First-principles data

We ran mBEEF on monoclinic HgIn$_2$Te$_2$Se$_2$ in P2, no. 3 and found that its electron effective mass m* is 0.12 m_0.